Calculated properties

1. trisodium vanadate (space group I-42m), zirconium replacing vanadium (Zr(V)), 1 in 4: r²SCAN+D3(BJ)-ATM total spin magnetic moment of the cell 1 μ_B, largest local spin magnetic moment μ_spin 0.195 μ_B
2. ordered Mg0.5Zn0.5O (space group P3m1), neutral zinc vacancy (V(Zn)), 36-atom cell: GGA-PBE total spin magnetic moment of the cell 2 μ_B, largest local spin magnetic moment μ_spin 0.265 μ_B
3. GeSb2S2Te2 (space group R3m), neutral antimony vacancy (V(Sb)) (site 1 of 2), 28-atom cell: PBE+rVV10L (remark: doubtful) total spin magnetic moment of the cell 0.104 μ_B, largest local spin magnetic moment μ_spin 0.016 μ_B
4. tin tetrafluoride (space group I4/mmm), indium replacing tin (In(Sn)), 1 in 5: PBE+D3(BJ) total spin magnetic moment of the cell 1 μ_B, largest local spin magnetic moment μ_spin 0.267 μ_B
5. potassium hexafluorotitanate(IV) (space group P-3), neutral interstitial fluorine (F(i)), 27-atom cell: GGA-PBE total spin magnetic moment of the cell 1 μ_B, largest local spin magnetic moment μ_spin 0.291 μ_B
6. ordered In0.5Al0.5N (space group P3m1), neutral aluminum vacancy (V(Al)), 36-atom cell: GGA-PBE total spin magnetic moment of the cell 2.992 μ_B, largest local spin magnetic moment μ_spin 0.489 μ_B
7. ScGe2SbTe5 (space group P3m1), Zr substituting for Sc, 1 in 4: rev-vdW-DF2 (remark: doubtful) total spin magnetic moment of the cell 0.334 μ_B, largest local spin magnetic moment μ_spin 0.104 μ_B
8. TaSbO5 (space group Pm), nitrogen replacing oxygen (N(O)) (next to 2 Sb), 1 in 20: r2SCAN meta-GGA total spin magnetic moment of the cell 1 μ_B, largest local spin magnetic moment μ_spin 0.726 μ_B
9. Si6Ge5Sn (space group P3m1), neutral silicon vacancy (V(Si)) (site 2 of 6), 36-atom cell: GGA-PBEsol (remark: doubtful) total spin magnetic moment of the cell 0.210 μ_B, largest local spin magnetic moment μ_spin 0.072 μ_B
10. HCdOCl (space group P63mc), nitrogen replacing oxygen (N(O)), 1 in 8: DFT-LDA total spin magnetic moment of the cell 1 μ_B, largest local spin magnetic moment μ_spin 0.223 μ_B
11. ordered In0.5Ga0.5P0.5As0.5 (space group P3m1), lead replacing indium (Pb(In)), 1 in 9: GGA-PBEsol (remark: doubtful) total spin magnetic moment of the cell 0.248 μ_B, largest local spin magnetic moment μ_spin 0.027 μ_B
12. Y3AlN4 (space group P-43m), neutral aluminum vacancy (V(Al)), 32-atom cell: r2SCAN meta-GGA total spin magnetic moment of the cell 2.995 μ_B, largest local spin magnetic moment μ_spin 0.154 μ_B
13. Sr2TiMoO6 (space group I4/m), iron replacing titanium (Fe(Ti)), 1 in 4: GGA-PBEsol (remark: doubtful) total spin magnetic moment of the cell 1.653 μ_B
14. Ga5Al2Sb7 (space group Imm2), neutral Al vacancy, 28-atom cell: optB88-vdW (remark: doubtful) total spin magnetic moment of the cell 0.001 μ_B, largest local spin magnetic moment μ_spin 0.000 μ_B
15. Sr2H2ClBr (space group P4mm), neutral H vacancy, 24-atom cell: PBE+D3(BJ) total spin magnetic moment of the cell 1 μ_B, largest local spin magnetic moment μ_spin 0.290 μ_B
16. 4H-silicon carbide, nitrogen replacing carbon (N(C)) (site 2 of 2), 1 in 16: r²SCAN+rVV10 (remark: doubtful) total spin magnetic moment of the cell 0.187 μ_B, largest local spin magnetic moment μ_spin 0.013 μ_B
17. ordered In0.5Al0.5P0.25As0.75 (space group R3m), germanium replacing aluminum (Ge(Al)) (site 2 of 2), 1 in 8: DFT-LDA (remark: doubtful) total spin magnetic moment of the cell 0.244 μ_B, largest local spin magnetic moment μ_spin 0.029 μ_B
18. ordered MgSi0.5Ge0.5O3 (space group Cm), neutral magnesium vacancy (V(Mg)) (6-fold site), 30-atom cell: revTPSS total spin magnetic moment of the cell 2 μ_B, largest local spin magnetic moment μ_spin 0.462 μ_B
19. wurtzite Si0.5Ge0.5, arsenic replacing germanium (As(Ge)), 25% As: r²SCAN+rVV10 (remark: doubtful) total spin magnetic moment of the cell 0.109 μ_B, largest local spin magnetic moment μ_spin 0.020 μ_B
20. Al2AsSb (space group P3m1), neutral Sb-on-Al antisite (next to 1 As and 3 Sb), 36-atom cell: HSE06 hybrid DFT total spin magnetic moment of the cell 0.000 μ_B, largest local spin magnetic moment μ_spin 0.000 μ_B
21. GaAl5N6 (space group Cm), C substituting for N (site 1 of 6), 8.33% C: GGA-PBEsol total spin magnetic moment of the cell 1 μ_B, largest local spin magnetic moment μ_spin 0.182 μ_B
22. Cd6SSe5 (space group R3), copper replacing cadmium (Cu(Cd)) (site 1 of 4), 1 in 12: GGA-PBEsol (remark: doubtful) total spin magnetic moment of the cell 0.481 μ_B, largest local spin magnetic moment μ_spin 0.142 μ_B
23. boron nitride, sulfur replacing nitrogen (S(N)) in a sheet, 1 in 16: r²SCAN+D3(BJ) total spin magnetic moment of the cell 1 μ_B, largest local spin magnetic moment μ_spin 0.048 μ_B
24. ordered Ga0.5Al0.5BN2 (space group R3m), cadmium replacing gallium (Cd(Ga)), 1 in 4: GGA-PBEsol (remark: doubtful) total spin magnetic moment of the cell 0.357 μ_B, largest local spin magnetic moment μ_spin 0.072 μ_B